According to HISS, a phosphorus-for-sulfur substitution (PS) (site 3 of 3) in SnTiS2Se2 in Cm (1 in 12) has a mean density of states in a window of roughly ±0.4 eV centred on E_F of 0.195 states/eV per atom.

According to HISS, a nitrogen-for-oxygen substitution (NO) in InSc3O in R-3m (1 in 7) has a mean density of states in a window of roughly ±0.4 eV centred on E_F of 0.555 states/eV per atom.

According to DFT (PBEsol), Ba4PdAu in C2/c has a mean density of states in a window of roughly ±0.4 eV centred on E_F of 0.804 states/eV per atom, an arithmetic mean of the Voigt and Reuss shear moduli of 7.87 GPa, an E_VRH of 19.97 GPa, a Hill-averaged Poisson ratio of 0.269, a longitudinal sound velocity v_l (polycrystalline) of 2.154 km/s and a polycrystalline shear wave velocity of 1.212 km/s.

According to DFT (r2SCAN), NiZrSi in Pnma has a mean density of states in a window of roughly ±0.4 eV centred on E_F of 0.426 states/eV per atom.